Q: What does MGGAC give for MgInGaO4 (R3m)?
A: The calculated smallest direct gap is 3.156 eV.

Task: estimate the SCAN+rVV10 result for CdGe2Br6 (C2/m).
Answer: calculated smallest direct gap 2.828 eV

Task: estimate the HSE06 hybrid DFT result for Ga2SeS (P2/m).
Answer: calculated smallest direct gap 2.299 eV

Task: estimate the M08-HX result for Sr2LiO2Br (R-3m).
Answer: calculated smallest direct gap 6.593 eV

Task: estimate the DFT (PBEsol) result for CsCuTe (P63/mmc).
Answer: calculated smallest direct gap 0.620 eV

Q: What does HSE06 hybrid DFT give for HP3-SiS2 (+1.6% biaxial strain in the (100) plane, other dimensions held)?
A: The calculated smallest direct gap is 4.431 eV.

Q: What does DFT (PBEsol) give for SrPbHgO2ICl (Cm)?
A: The calculated smallest direct gap is 2.774 eV.

Task: estimate the evGW@r²SCAN result for GaB2P3 (P3m1).
Answer: calculated smallest direct gap 2.289 eV

Q: What does HSE06 hybrid DFT give for Rb2LiIrCl6 (I4/m)?
A: The calculated smallest direct gap is 2.997 eV, the Hill-averaged shear modulus GH is 10.47 GPa, the Young's modulus (Voigt–Reuss–Hill average) is 27.49 GPa, the elastic constant C11 is 42.13 GPa, the elastic constant C12 is 11.14 GPa and the elastic constant C13 is 20.63 GPa.

Q: What does r²SCAN+D3(BJ)-ATM+SOC give for AgZnSH (R-3m)?
A: The calculated smallest direct gap is 2.468 eV.

Q: What does HSE06 hybrid DFT give for ordered ZnS0.8Te0.2 (P3m1) (-2% uniaxial strain along [1-100])?
A: The calculated smallest direct gap is 0.952 eV, the strain energy is 2.345 meV/atom and the uniaxial tensile stress (negative in compression) is -1.724 GPa.

Q: What does DD-RSH-CAM give for MgScNO (P4/mmm) (+2.4% uniaxial strain along [001])?
A: The calculated smallest direct gap is 2.316 eV.